DFT results

compound & space group & system & functional & remark & result & experiment \\
\hline
BiSbSTe2 & - & sheet & PBE+D3(BJ) & doubtful & electron affinity 4.27 eV & - \\
tetragonal Eu2STe & P4/mmm, no. 123 & - & DFT-PBEsol & - & density of states within about 0.4 eV of the Fermi level 0.929 states/eV per atom; spin polarisation near the Fermi level 81.10 %; largest spin moment on one atom 6.582 μB & - \\
tetragonal Mg2TeSe & P4/mmm, no. 123 & 1/1 SL & SevenNet-l3i5 (machine-learned potential) & - & volume 23.8 Å³/atom & - \\
trigonal ZnCdHg2S4 & P3m1, no. 156 & 2/2 SL & DFT-PBEsol & - & volume 23.7 Å³/atom & - \\
hexagonal TaWSe2S2 & P-6m2, no. 187 & 2/2 SL & r2SCAN+rVV10 & doubtful & density of states within about 0.4 eV of the Fermi level 0.363 states/eV per atom & - \\
trigonal Cs4PdPtC4 & P-3m1, no. 164 & 2/2 SL & DFT-PBE & doubtful & hole mass (harmonic mean over directions) 0.519 m_e & - \\
tetragonal CsNaS & P4/nmm, no. 129 & - & DFT-PBE & - & static permittivity 10.2 & - \\
InGaSe2 & - & two-dimensional crystal & HSEsol & - & calculated band gap 2.44 eV & - \\
orthorhombic YIrMg & Imma, no. 74 & - & r2SCAN+rVV10 & - & calculated band gap 0.00 eV & - \\
SnS2 (tin disulfide) & - & two-dimensional crystal, bilayer, 180° twist, S on top of S & PBE+D3(BJ) & - & binding energy of the two layers 0.184 J/m² & - \\
cubic lanthanum aluminate & Pm-3m, no. 221 & - & TPSS & doubtful & hole mass (harmonic mean over directions) 0.887 m_e & - \\
Pt2GeSi & Pmn21 & - & DFT-PBEsol & - & energy of formation -0.62 eV/atom & - \\
HfSTe & - & two-dimensional crystal, bilayer, parallel stacking, S over Te & PBE+D3(BJ) & - & work function 5.22 eV & - \\
InSbSe2Te & - & sheet, two layers, parallel, Te over a deeper Se & DFT-HSE06 & doubtful: the step to a band edge, which was taken from another method's bands, may not hold here & calculated smallest direct gap 0.766 eV & - \\
orthorhombic ZrAlFe4 & Pmma, no. 51 & 2/2 SL & EAM (force field) & - & volume 13.6 Å³/atom & - \\
In2AsP & P-4m2 & - & DFT-PBE & - & density 4.973 g/cm³; mean distance to the nearest neighbour 2.615 Å; lattice constant a 4.294 Å; lattice constant c 6.076 Å; mean distance from In to its 4 nearest neighbours 2.630 Å & - \\
InTe & - & sheet, two layers, parallel, Te over a hollow & PBE+D3(BJ) & doubtful & electron affinity 3.97 eV & - \\
orthorhombic Y2Al2SiGe & Amm2, no. 38 & 1/1 SL & DFT-PBE & - & density of states within about 0.4 eV of the Fermi level 0.301 states/eV per atom & - \\
WZ aluminum arsenide & - & - & GW (G0W0 from PBE) & - & calculated band gap 2.36 eV & AlAs (zincblende, F-43m): band gap = 2.15 eV (300 K, indirect) \\
MnBi2Te4 & - & two-dimensional crystal, 180°-twisted bilayer, Te-on-Bi stacking & PBE+D3(BJ) & doubtful & ionization energy 4.57 eV & - \\
tetragonal Ti2Pt2GeSi & P-4m2, no. 115 & - & revTPSS & - & volume 17.0 Å³/atom & - \\
Sb2Se2Te & - & two-dimensional crystal, 180°-twisted bilayer, Se-on-Sb stacking & DFT (LDA) & doubtful & electron affinity 4.53 eV & - \\
monoclinic Mo2AsPO & P2/m, no. 10 & 1/1 SL & DFT-r2SCAN & - & density of states within about 0.4 eV of the Fermi level 0.624 states/eV per atom & - \\
orthorhombic Nb2MoWS2Se6 & Pmm2, no. 25 & 1/1 SL & r2SCAN+rVV10 & - & energy of formation -0.92 eV/atom & - \\